When AuBiCa2 [P4/mmm] is calculated with r²SCAN+rVV10, the maximum ρλ over the transport axes is 67.4 ×10⁻¹⁶ Ω m². When Al5HfSc4 [P4/mmm] is calculated with r2SCAN, the maximum ρλ over the transport axes is 26.0 ×10⁻¹⁶ Ω m². We ran r2SCAN on IrTe2 (iridium ditelluride) [C2/m] and found that its maximum ρλ over the transport axes is 131 ×10⁻¹⁶ Ω m². We ran r2SCAN on La2YScS4 [P2/m] and found that its maximum ρλ over the transport axes is 14.8 ×10⁻¹⁶ Ω m². When L10 iron palladium is calculated with r2SCAN, the maximum ρλ over the transport axes is 8.41 ×10⁻¹⁶ Ω m² and the spin polarization of the current is 37 %. When FePt6Ta2 [C2/m] is calculated with r2SCAN, the maximum ρλ over the transport axes is 35.8 ×10⁻¹⁶ Ω m². When FeMn5Nb6 [Immm] is calculated with r2SCAN, the maximum ρλ over the transport axes is 21.8 ×10⁻¹⁶ Ω m². We ran r2SCAN on Cu5Sn [C2] and found that its maximum ρλ over the transport axes is 11.9 ×10⁻¹⁶ Ω m². We ran r2SCAN on In5Pt3Sn [C2/c] and found that its maximum ρλ over the transport axes is 13.8 ×10⁻¹⁶ Ω m². We ran r2SCAN on La3AgGa3Ge2 [P-62m] and found that its maximum ρλ over the transport axes is 29.5 ×10⁻¹⁶ Ω m². When Tm2CdGe2 [P4/mbm] is calculated with r2SCAN, the maximum ρλ over the transport axes is 37.6 ×10⁻¹⁶ Ω m². When Pa [I4/mmm] is calculated with r2SCAN, the maximum ρλ over the transport axes is 4.12 ×10⁻¹⁶ Ω m². When Y5Ge2Bi [I4/mcm] is calculated with r2SCAN, the maximum ρλ over the transport axes is 45.4 ×10⁻¹⁶ Ω m² and the spin polarization of the current is 48 %. We ran r2SCAN on MgPd4Sc3 [R-3m] and found that its maximum ρλ over the transport axes is 9.94 ×10⁻¹⁶ Ω m². We ran r2SCAN on Zr2Pd3Ga4 [Cmce] and found that its maximum ρλ over the transport axes is 22.1 ×10⁻¹⁶ Ω m². We ran r2SCAN on Ni15AlSi4 [P4/mmm] and found that its maximum ρλ over the transport axes is 39.1 ×10⁻¹⁶ Ω m² and its spin polarization of the current is 16 %.